MnAuCuAl in F-43m was studied in AM05 (remark: doubtful), where its density of states within about 0.4 eV of the Fermi energy equals 0.337 states/eV per atom and its spin polarization ratio near the Fermi energy equals -18.94 %. The (100) surface of Co2PdSi2 in P4/mbm (6.6 Å film) was studied in r2SCAN, where its WF equals 4.91 eV. Within PBEsol, Ca2RuGa3 in #194 is found to have an atomic volume of 18.7 Å³/atom. Within r2SCAN, a free-standing 2D crystal of AlSe in #186 (2-layer) is found to have an electron affinity χ of 3.83 eV. Y4InSe3 in #139 was studied in PBEsol, where its bulk modulus K equals 74 GPa. Thallium incorporated on the mercury sublattice in Mg2HgSe3 in #9 (1 out of 6) was studied in TM (remark: doubtful: it includes the strain energy of another functional's geometry), where its energy of substitution equals 0.50 eV. Within PBEsol, Mg2LaAu4Zn in #166 is found to have an atomic volume of 19.6 Å³/atom. Within LDA, a (100) slab of ZrIr2In in #139 (slab thickness = 4.3 Å) (remark: doubtful) is found to have a density of states within about 0.2 eV of the Fermi energy of 0.716 states/eV per atom. ScAu8Ga2 in P-1 was studied in HSE06, where its density of states within about 0.4 eV of the Fermi energy equals 0.235 states/eV per atom. Within PBEsol, a (001) slab of β-KBH4 (slab thickness = 9.8 Å) is found to have an electron affinity χ of 0.93 eV. Within HSE06, a (110) slab of Al2SiS in #122 (slab thickness = 11.7 Å) is found to have a mean nearest-neighbour distance of 2.378 Å, a height difference between the highest and lowest nuclei in the film of 10.68 Å and a smallest interatomic separation of 2.311 Å. A (110) slab of VRuCoGa in #216 (slab thickness = 6.2 Å) was studied in WC, where its density of states within about 0.2 eV of the Fermi energy equals 0.829 states/eV per atom and its max. atomic spin moment ms equals 0.011 μ_B. Within PBEsol, tin incorporated on the arsenic sublattice (site 3 of 5) in Ga6PAs5 in #6 (1 out of 10) (remark: doubtful) is found to have a total magnetization of the cell of 0.345 μ_B and a max. atomic spin moment ms of 0.071 μ_B. P substituting for Se in La2AsSe in P4/mmm (1 in 8) was studied in r2SCAN, where its energy of substitution equals 0.74 eV. Within PBEsol, germanium incorporated on the tin sublattice in AgSn2Sb in #166 (1 out of 14) (remark: doubtful) is found to have an energy of substitution of 0.17 eV. SrCa2Zn9 in R-3m was studied in WC, where its density of states within about 0.4 eV of the Fermi energy equals 0.411 states/eV per atom. Au substituting for Ni (next to 8 Ni and 4 Pt) in PtPdNi2 in P4mm (1 in 16) was studied in r2SCAN, where its lattice constant a equals 2.709 Å, its length of lattice vector c equals 7.187 Å, its average nearest-neighbor distance at the 12-coordinate dopant site equals 2.673 Å and its lattice volume change on a per-atom basis equals 1.832 %. Hafnium incorporated on the zirconium sublattice in Zr2AuB2 in #65 (1 out of 12) was studied in PBEsol, where its energy of substitution equals 0.06 eV. Within r2SCAN, bismuth incorporated on the antimony sublattice (site 5 of 5) in Ga8As3Sb5 in #1 (1 out of 10) is found to have a lattice constant a of 4.228 Å, a cell length b of 7.324 Å, a length of lattice vector c of 14.01 Å, an average nearest-neighbor distance at the 4-coordinate dopant site of 2.678 Å and a lattice volume change on a per-atom basis of 0.664 %. Within PBEsol, NiP2 in #58 is found to have a density of states within about 0.4 eV of the Fermi energy of 0.245 states/eV per atom. BaZrWN4 in #11 was studied in PBEsol, where its atomic volume equals 16.6 Å³/atom. Within PBEsol, Zn3HgSSeTe2 in #42 is found to have an atomic volume of 25.7 Å³/atom. Niobium incorporated on the titanium sublattice in TiSe2 in #12 (1 out of 12) was studied in HSE06+D3(BJ) (remark: doubtful: it includes the strain energy of another functional's geometry), where its energy of substitution equals 1.35 eV. Within r2SCAN, a neutral vacant ruthenium site (site 3 of 3) in TaRu3 in #12 (32-site supercell) is found to have an average outward displacement of the defect's nearest neighbors of -0.018 Å and a max. displacement of host atoms of 0.096 Å. Within r2SCAN, barium incorporated on the calcium sublattice in CaIrFeGe2 in #119 (1 out of 5) is found to have a density of states within about 0.4 eV of the Fermi energy of 0.559 states/eV per atom, a spin polarization ratio near the Fermi energy of -11.74 %, a total magnetization of the cell of 13.4 μ_B and a max. atomic spin moment ms of 2.821 μ_B. Within HSE06, gold incorporated on the nickel sublattice in MgTiNi4 in #216 (1 out of 16) is found to have a density of states within about 0.4 eV of the Fermi energy of 0.553 states/eV per atom. Within PBEsol, TlO3Br in #160 is found to have a calculated Eg of 3.31 eV. VSiTe in #129 was studied in r²SCAN+D3(BJ), where its atomic volume equals 18.8 Å³/atom. Within HSE06, a (110) slab of ScHfRhCo in #216 (slab thickness = 6.7 Å) (remark: doubtful: it includes the strain energy of another functional's geometry) is found to have a surface formation energy of 1.92 J/m². Within PBEsol, nickel incorporated on the iridium sublattice in Ca4Ir in #141 (1 out of 6) is found to have a density of states within about 0.4 eV of the Fermi energy of 0.624 states/eV per atom. Within r2SCAN, a neutral vacant palladium site (4-fold site) in La2Pd3ZnGe4 in #115 (30-site supercell) is found to have an average outward displacement of the defect's nearest neighbors of 0.052 Å and a max. displacement of host atoms of 0.092 Å. Th2NSbO in I-4m2 was studied in LDA, where its reciprocal of the direction-averaged inverse hole effective mass equals 0.279 m_0.